Computed values

| formula | symmetry | functional | remark | heat of formation [eV/atom] | expt. |
|---|---|---|---|---|---|
| InBSF$_4$ | F$\bar{4}$3m, cubic | PET-MAD-S 1.6 (machine-learned potential) | - | -2.08 | - |
| CuAu-ordered InCuTe$_2$ | - | MS2 | - | -0.24 | InCuTe2 (I-42d): formation enthalpy -107.1 kJ/mol, or -0.2775 eV/atom |
| Ti3Ir3GeSi2 | P-62m | PET-OMat-S (machine-learned potential) | - | -0.86 | - |
| CdKI$_3$ | Pm$\bar{3}$m, cubic | r2SCAN | - | -1.15 | - |
| FeCrTe$_2$ | P$\bar{3}$m1, trigonal | PBEsol | - | 0.00 | - |
| Sn$_3$Ge$_3$N$_8$ | Imm2, orthorhombic | PBEsol | doubtful | 0.06 | - |
| NiRu | P3m1, trigonal | PBEsol | - | 0.13 | - |
| LiRbTe$_2$ | P6$_3$/mmc, hexagonal | PBE | - | -0.67 | - |
| TiPd2Mg | P4/mmm | PBEsol | - | -0.63 | - |
| Sn$_4$GeSeTe$_4$ | R3m, rhombohedral | rSCAN | doubtful: it includes the strain energy of another functional's geometry | -0.22 | - |
| TiBi$_2$ScO$_6$ | R3, rhombohedral | PBE | - | -2.16 | - |
| HgBe$_3$S$_2$Se$_2$ | R3m, rhombohedral | PET-OMat-S (machine-learned potential) | - | -0.63 | - |
| Mo$_3$WN$_4$ | P$\bar{6}$m2, hexagonal | PET-OMAD-S (machine-learned potential) | - | -0.59 | - |
| Sn$_2$GeSiTe$_8$ | Pmmm, orthorhombic | PBE+D3(BJ) | doubtful: it includes the strain energy of another functional's geometry | 0.22 | - |
| AlGa$_2$ScO$_6$ | R3, rhombohedral | PBE | - | -2.51 | - |
| TiHfSe$_4$ | P$\bar{4}$m2, tetragonal | r2SCAN | - | -1.03 | - |
| Zn$_2$Mg$_2$S$_3$Se | P3m1, trigonal | PBEsol | - | -1.03 | - |
| GeSi3O8 | Immm | PBE | - | -2.34 | - |
| Pt$_4$SiGe | P$\bar{6}$m2, hexagonal | r2SCAN | doubtful: it includes the strain energy of another functional's geometry | -0.31 | - |
| Hg$_2$SSe | P3m1, trigonal | PET-OMAD-S (machine-learned potential) | - | -0.19 | - |
| In$_2$ScYN$_4$ | Pm, monoclinic | LAK | doubtful: it includes the strain energy of another functional's geometry | -0.94 | - |
| Mg2Zn | R32 | BLYP | doubtful: it includes the strain energy of another functional's geometry | -0.05 | - |
| LiTi3S6 | P-3m1 | MACE-MPA-0 (machine-learned potential) | doubtful: it includes the strain energy of another functional's geometry | -1.33 | - |
| Ir$_4$Eu$_2$Mg$_{17}$ | I$\bar{4}$2m, tetragonal | PBE+U | - | -0.20 | - |
| Pb$_2$CGe | P$\bar{4}$m2, tetragonal | PBE | - | 0.97 | - |
| In$_4$SbAs$_3$ | P$\bar{4}$3m, cubic | PBE+D3(BJ) | doubtful: it includes the strain energy of another functional's geometry | -0.10 | - |
| BiCuH$_4$ | R$\bar{3}$m, rhombohedral | r2SCAN | - | 0.61 | - |
| VTa$_2$C$_3$ | C2/c, monoclinic | PBEsol | - | -0.59 | - |
| GeGa$_2$Se$_2$Te$_2$ | I$\bar{4}$m2, tetragonal | SCAN | doubtful: it includes the strain energy of another functional's geometry | -0.13 | - |
| SnTiBa$_2$O$_6$ | Pmm2, orthorhombic | PBE | doubtful: it includes the strain energy of another functional's geometry | -2.60 | - |
| Ti$_3$WSe$_5$Te$_3$ | P3m1, trigonal | r2SCAN | doubtful: it includes the strain energy of another functional's geometry | -0.81 | - |
| MgGe$_2$TiO$_5$ | P3m1, trigonal | rVV10 | - | -1.97 | - |